We ran DFT (PBEsol) on a Ba substitutional on K (Ba_K) in Ti₂LaKO₆ in Pmm2 (1-in-4 replacement) and found that its unit cell dimension a is 3.912 Å, its b is 7.805 Å, its c-axis lattice parameter is 3.904 Å, its ⟨dNN⟩ (dopant site, 12-fold coordination) is 2.818 Å and its volume change per atom is 1.089 %.

We ran DFT-LDA on an As substitutional on Sb (As_Sb) (site 1 of 5) in ordered Ga₀.₈Al₀.₂Sb in Cm (1-in-15 replacement) and found that its unit cell dimension a is 7.382 Å, its b is 4.267 Å, its c-axis lattice parameter is 17.55 Å, its ⟨dNN⟩ (dopant site, 4-fold coordination) is 2.485 Å and its volume change per atom is -1.340 %.

We ran DFT-LDA on a F substitutional on O (F_O) in cubic SnBaO₃ in Pm3̄m (1-in-24 replacement) and found that its unit cell dimension a is 4.118 Å, its ⟨dNN⟩ (dopant site, 2-fold coordination) is 2.160 Å and its volume change per atom is 2.113 %.

When an As substitutional on Te (As_Te) (6-fold site) in GeBi₂Te₄ in R3̄m (1-in-16 replacement) is calculated with rev-vdW-DF2, the unit cell dimension a is 4.327 Å, the c-axis lattice parameter is 41.05 Å, the ⟨dNN⟩ (dopant site, 6-fold coordination) is 2.948 Å and the volume change per atom is -2.476 %.

When Y substituting for Li in CsCl-type LiHg in Pm-3m (1 in 16) is calculated with DFT (r2SCAN), the unit cell dimension a is 3.337 Å, the ⟨dNN⟩ (dopant site, 8-fold coordination) is 3.043 Å and the volume change per atom is 4.019 %.

We ran DFT (PBEsol) on C substituting for P in Al4PAs3 in Pmm2 (under -2.4% of biaxial strain in the (001) plane, 1 in 4) and found that its unit cell dimension a is 3.889 Å, its b is 7.780 Å, its c-axis lattice parameter is 5.625 Å, its ⟨dNN⟩ (dopant site, 4-fold coordination) is 1.986 Å and its volume change per atom is -2.116 %.

We ran DFT (PBEsol) on a S substitutional on F (S_F) in PbF₂ in R3̄m ((111)-oriented, in-plane biaxial strain of -3%, 1 of 16 sites doped) and found that its unit cell dimension a is 4.041 Å, its c-axis lattice parameter is 11.04 Å, its ⟨dNN⟩ (dopant site, 10-fold coordination) is 2.929 Å and its volume change per atom is 4.355 %.

We ran DFT (PBE) on Al₇PAs₆ in Cm and found that its unit cell dimension a is 6.982 Å, its b is 28.23 Å and its c-axis lattice parameter is 4.030 Å.

We ran DFT (PBEsol) on a Sb substitutional on Bi (Sb_Bi) in Bi₂Cs in Fd3̄m (with 6.25% antimony) (remark: doubtful: differences from other cells or methods may come from unequal k-meshes, smearings or other settings) and found that its unit cell dimension a is 9.589 Å, its ⟨dNN⟩ (dopant site, 6-fold coordination) is 3.368 Å and its volume change per atom is -1.512 %.

We ran DFT (PBEsol) on NbZrHfN₃ in I4mm and found that its unit cell dimension a is 3.164 Å, its c-axis lattice parameter is 13.46 Å, its crystal density is 9.972 g/cm^3, its mean nearest-neighbor separation is 2.204 Å and its shortest interatomic distance is 2.159 Å.

When Bi3Te2Se in P3m1 is calculated with PBE+D3(BJ), the unit cell dimension a is 4.349 Å and the c-axis lattice parameter is 23.35 Å.

We ran PBE+D3(BJ) on a Pb substitutional on Bi (Pb_Bi) (3-fold site) in BiSbS₃ in Cm (1-in-6 replacement) and found that its unit cell dimension a is 14.41 Å, its b is 3.854 Å, its c-axis lattice parameter is 8.629 Å, its ⟨dNN⟩ (dopant site, 3-fold coordination) is 2.761 Å and its volume change per atom is -1.161 %.